Calculations on an O atom (bonded to 3 In and 1 Zn; 2.66 Å from the defect) at an O vacancy with one H 4.0 Å away (charge -1; as H on metal; the missing O was bonded to 2 In and 2 Zn; the metals nearest to the vacant site are Ga at 1.6 Å, In at 1.6 Å, Zn at 2.1 Å, Ga at 3.2 Å and Zn at 3.4 Å) in amorphous In-Ga-Zn-O (In:Ga:Zn = 3:1:1) with LAK on r2SCAN geometries (remark: such values missed their lab check; a learned potential made the glass; it may ionize in a larger cell; metals trap two of the electrons, and in HSE06 such forms are almost never as stable as charge +1) yield a quadrupole coupling C_Q of ¹⁷O of 2.99 MHz.
With LAK on r2SCAN geometries, we obtain for an O atom (bonded to 2 In and 2 Ga; 2.76 Å from the defect) at an O vacancy with one H 2.8 Å away (charge -1; as H on metal; the missing O was bonded to 3 In; the metals nearest to the vacant site are In at 1.9 Å, In at 2.0 Å, In at 2.5 Å, In at 3.1 Å and In at 3.2 Å) in amorphous In-Ga-Zn-O (In:Ga:Zn = 4:2:3) (remark: such values missed their lab check; a learned potential made the glass; metals trap two of the electrons, and in HSE06 such forms are almost never as stable as charge +1) a quadrupole coupling C_Q of ¹⁷O of -2.05 MHz.
With r²SCAN, we obtain for an O atom (bonded to 3 In and 1 Ga; 3.69 Å from the defect) at interstitial H (charge -1; as H on metal; nearest metals Ga at 1.6 Å, In at 2.0 Å, In at 3.3 Å, Ga at 3.4 Å and Ga at 3.5 Å) in amorphous oxide of In and Ga in the atomic ratio 1:5 (remark: such values missed their lab check; a learned potential made the glass; usually not the lowest form at this charge) a quadrupole coupling C_Q of ¹⁷O of 2.81 MHz and a field-gradient asymmetry η of 0.89.
Calculations on an O atom (bonded to 3 In and 1 Zn; 3.26 Å from the defect) at an O vacancy holding one H (charge -1; as H on metal; the missing O was bonded to 3 In and 1 Zn; nearest metals Zn at 1.7 Å, In at 1.9 Å, In at 2.7 Å, Zn at 3.1 Å and In at 3.2 Å) in amorphous In-Ga-Zn oxide (In:Ga:Zn = 5:1:6) with HSE06 on r2SCAN geometries (remark: such values missed their lab check; a learned potential made the glass; metals trap two of the electrons, and in HSE06 such forms are almost never as stable as charge +1) yield a quadrupole coupling C_Q of ¹⁷O of -1.79 MHz.
Calculations on an O atom (bonded to 1 In, 1 Ga and 1 Zn at 1.86 to 2.15 Å) in amorphous In-Ga-Zn-O (In:Ga:Zn = 2:1:1) (defect-free, quenched sample 8) with r2SCAN with semicore states (remark: such values missed their lab check; a learned potential made the glass; the sign means little, as η is near 1) yield a quadrupole coupling C_Q of ¹⁷O of 5.59 MHz.
With LAK on r2SCAN geometries, we obtain for an O atom (bonded to 1 Ga and 2 Zn; 3.63 Å from the defect) at interstitial H (charge +1; as a hydroxyl; nearest metals Ga at 2.2 Å, Zn at 2.3 Å, Zn at 2.3 Å, Zn at 2.7 Å and Zn at 2.8 Å) in amorphous In-Ga-Zn-O (In:Ga:Zn = 1:3:6) (remark: such values missed their lab check; a learned potential made the glass; includes a lasting rearrangement of the glass) a quadrupole coupling C_Q of ¹⁷O of 5.16 MHz.
With HSE06 on r2SCAN geometries, we obtain for an O atom (bonded to 3 In; 3.45 Å from the defect) at interstitial H (charge -1; as a hydroxyl; nearest metals Ga at 2.3 Å, Ga at 2.4 Å, In at 2.8 Å, In at 3.0 Å and In at 3.1 Å) in amorphous oxide of In and Ga in the atomic ratio 3:1 (remark: such values missed their lab check; a learned potential made the glass; it may ionize in a larger cell; metals trap two of the electrons, and in HSE06 such forms are almost never as stable as charge +1) a quadrupole coupling C_Q of ¹⁷O of 5.37 MHz.
With LAK on r2SCAN geometries, we obtain for an O atom (bonded to 1 In and 2 Zn; to 1 In, 1 Ga and 2 Zn without the defect; 2.60 Å from the defect) at interstitial H (charge +1; as a hydroxyl; nearest metals Zn at 2.3 Å, Ga at 2.5 Å, Zn at 2.5 Å, In at 2.7 Å and Ga at 2.9 Å) in amorphous In-Ga-Zn oxide (In:Ga:Zn = 2:1:2) (remark: such values missed their lab check; a learned potential made the glass) a quadrupole coupling C_Q of ¹⁷O of -2.59 MHz.
With LAK on r2SCAN geometries, we obtain for an O atom (bonded to 4 Zn; 2.94 Å from the defect) at an O vacancy holding one H (charge +1; as H on metal; the missing O was bonded to 4 Zn; nearest metals Zn at 1.9 Å, Zn at 2.0 Å, Zn at 2.2 Å, Zn at 2.3 Å and Zn at 2.7 Å) in amorphous oxide of In and Zn in the atomic ratio 1:5 (remark: such values missed their lab check; a learned potential made the glass) a quadrupole coupling C_Q of ¹⁷O of 2.62 MHz.
Calculations on an O atom (bonded to 3 Ga and 1 Zn; to 2 Ga and 1 Zn without the defect; 2.71 Å from the defect) at an O vacancy (charge 0; the missing O was bonded to 3 Ga; nearest metals Ga at 1.6 Å, Ga at 1.6 Å, Ga at 2.9 Å, Zn at 3.7 Å and Ga at 3.7 Å) in amorphous oxide of Ga and Zn in the atomic ratio 5:1 with r²SCAN (remark: such values missed their lab check; a learned potential made the glass) yield a quadrupole coupling C_Q of ¹⁷O of -2.79 MHz and a field-gradient asymmetry η of 0.29.
Calculations on an O atom (bonded to 1 In, 1 Ga and 1 Zn; 3.44 Å from the defect) at interstitial H (charge -1; as a hydroxyl; nearest metals Zn at 2.4 Å, In at 2.7 Å, In at 3.1 Å, Ga at 3.1 Å and Ga at 3.2 Å) in amorphous In-Ga-Zn-O (In:Ga:Zn = 4:1:1) with LAK on r2SCAN geometries (remark: such values missed their lab check; a learned potential made the glass; it may ionize in a larger cell; metals trap two of the electrons, and in HSE06 such forms are almost never as stable as charge +1; includes a lasting rearrangement of the glass) yield a quadrupole coupling C_Q of ¹⁷O of 3.74 MHz.
Calculations on an O atom (bonded to 2 In and 2 Ga; 2.38 Å from the defect) at interstitial H (charge -1; as a hydroxyl; nearest metals In at 2.6 Å, In at 2.6 Å, Ga at 2.7 Å, In at 2.7 Å and Ga at 3.0 Å) in amorphous In-Ga-Zn-O (In:Ga:Zn = 3:2:1) with HSE06 on r2SCAN geometries (remark: such values missed their lab check; a learned potential made the glass; it may ionize in a larger cell; metals trap two of the electrons, and in HSE06 such forms are almost never as stable as charge +1) yield a quadrupole coupling C_Q of ¹⁷O of 2.90 MHz.
With r²SCAN, we obtain for an O atom (bonded to 2 Ga and 1 Zn; to 3 Ga without the defect; 1.51 Å from the defect) at an O vacancy (charge +2; the missing O was bonded to 1 Ga and 2 Zn; nearest metals Zn at 1.8 Å, Ga at 1.9 Å, Zn at 2.2 Å, Ga at 3.1 Å and Zn at 3.4 Å) in amorphous oxide of Ga and Zn in the atomic ratio 1:2 (remark: such values missed their lab check; a learned potential made the glass; includes a lasting rearrangement of the glass) a quadrupole coupling C_Q of ¹⁷O of 5.90 MHz and a field-gradient asymmetry η of 0.40.
With HSE06 on r2SCAN geometries, we obtain for an O atom (bonded to 2 Ga and 2 Zn; 3.37 Å from the defect) at interstitial H (charge +1; as a hydroxyl; nearest metals Ga at 2.4 Å, Ga at 2.4 Å, Ga at 2.7 Å, In at 3.1 Å and Ga at 3.1 Å) in amorphous In-Ga-Zn oxide (In:Ga:Zn = 1:4:1) (remark: such values missed their lab check; a learned potential made the glass) a quadrupole coupling C_Q of ¹⁷O of 5.10 MHz.
Calculations on an O atom (bonded to 2 In, 1 Ga and 1 Zn at 1.90 to 2.25 Å) in amorphous In-Ga-Zn-O (In:Ga:Zn = 1:1:2) (defect-free, quenched sample 7) with LAK on r2SCAN geometries (remark: such values missed their lab check; a learned potential made the glass) yield a quadrupole coupling C_Q of ¹⁷O of -2.01 MHz.
With r2SCAN with semicore states, we obtain for an O atom (bonded to 3 Ga at 1.85 to 1.94 Å) in amorphous In-Ga-Zn-O (In:Ga:Zn = 2:3:1) (defect-free, quenched sample 5) (remark: such values missed their lab check; a learned potential made the glass) a quadrupole coupling C_Q of ¹⁷O of 6.57 MHz.
Calculations on an O atom (bonded to 1 In and 2 Ga; 2.78 Å from the defect) at an O vacancy holding one H (charge +1; as H on metal; the missing O was bonded to 3 In and 1 Ga; nearest metals Ga at 1.9 Å, In at 2.3 Å, In at 2.6 Å, In at 2.7 Å and Ga at 3.6 Å) in amorphous oxide of In and Ga in the atomic ratio 1:1 with HSE06 on r2SCAN geometries (remark: such values missed their lab check; a learned potential made the glass) yield a quadrupole coupling C_Q of ¹⁷O of 6.55 MHz.
With HSE06 on r2SCAN geometries, we obtain for an O atom (neighbours Zn at 1.98 Å (which has 4 O), Zn at 2.01 Å (3 O), In at 2.14 Å (6 O), In at 2.15 Å (6 O); 2.64 Å from the defect) at an O vacancy holding one H (charge -1; as H on metal; the missing O was bonded to 4 Zn; nearest metals Zn at 1.7 Å, Zn at 1.7 Å, Zn at 1.9 Å, Zn at 2.3 Å and Zn at 3.2 Å) in amorphous oxide of In and Zn in the atomic ratio 1:2 (remark: such values missed their lab check; a learned potential made the glass; it may ionize in a larger cell; metals trap two of the electrons, and in HSE06 such forms are almost never as stable as charge +1) a quadrupole coupling C_Q of ¹⁷O of 1.94 MHz and a field-gradient asymmetry η of 0.44.
With HSE06 on r2SCAN geometries, we obtain for an O atom (bonded to 2 Ga and 1 Zn; 3.17 Å from the defect) at an O vacancy (charge +2; the missing O was bonded to 2 Ga and 1 Zn; nearest metals Ga at 1.4 Å, Zn at 2.2 Å, Ga at 2.5 Å, Zn at 2.7 Å and Zn at 2.8 Å) in amorphous In-Ga-Zn-O (In:Ga:Zn = 2:1:3) (remark: such values missed their lab check; a learned potential made the glass; includes a lasting rearrangement of the glass) a quadrupole coupling C_Q of ¹⁷O of -3.38 MHz.
Calculations on an O atom (neighbours In at 2.08 Å (which has 4 O), In at 2.09 Å (5 O), In at 2.13 Å (3 O); 2.43 Å from the defect) at an O vacancy (charge 0; the missing O was bonded to 2 In and 1 Ga; nearest metals In at 1.5 Å, Ga at 1.7 Å, Zn at 2.5 Å, In at 2.7 Å and Ga at 3.0 Å) in amorphous InGaZnO4 with a low mass density of 4.75 g cm⁻³ with LAK on r2SCAN geometries (remark: such values missed their lab check; a learned potential made the glass; includes a lasting rearrangement of the glass) yield a quadrupole coupling C_Q of ¹⁷O of 4.95 MHz and a field-gradient asymmetry η of 0.40.
With r2SCAN with semicore states, we obtain for an O atom (bonded to 1 In and 2 Ga at 1.82 to 2.14 Å) in amorphous oxide of In and Ga in the atomic ratio 1:2 (defect-free, quenched sample 4) (remark: such values missed their lab check; a learned potential made the glass) a quadrupole coupling C_Q of ¹⁷O of 5.80 MHz.
Calculations on an O atom (bonded to 1 In and 2 Ga at 1.84 to 2.17 Å) in amorphous oxide of In and Ga in the atomic ratio 2:1 (defect-free, quenched sample 7) with r2SCAN with semicore states (remark: such values missed their lab check; a learned potential made the glass) yield a quadrupole coupling C_Q of ¹⁷O of 4.57 MHz.
Calculations on an O atom (bonded to 2 In and 1 Ga; to 3 In and 1 Ga without the defect; 3.85 Å from the defect) at interstitial H (charge +1; as a hydroxyl; nearest metals In at 2.5 Å, Ga at 2.5 Å, Zn at 2.9 Å, In at 2.9 Å and In at 3.1 Å) in amorphous In-Ga-Zn oxide (In:Ga:Zn = 5:1:3) with HSE06 on r2SCAN geometries (remark: such values missed their lab check; a learned potential made the glass; includes a lasting rearrangement of the glass) yield a quadrupole coupling C_Q of ¹⁷O of 3.76 MHz.
With r²SCAN, we obtain for an O atom (bonded to 1 In and 2 Zn; to 1 In, 1 Ga and 2 Zn without the defect; 2.49 Å from the defect) at an O vacancy with two H 2.2 and 4.7 Å away (charge +2; as one H on metal and a hydroxyl; the missing O was bonded to 2 In, 1 Ga and 1 Zn; the metals nearest to the vacant site are Zn at 2.0 Å, Ga at 2.1 Å, In at 2.5 Å, In at 2.9 Å and Ga at 3.2 Å) in amorphous In-Ga-Zn-O (In:Ga:Zn = 1:2:1) (remark: such values missed their lab check; a learned potential made the glass) a quadrupole coupling C_Q of ¹⁷O of 4.96 MHz and a field-gradient asymmetry η of 0.66.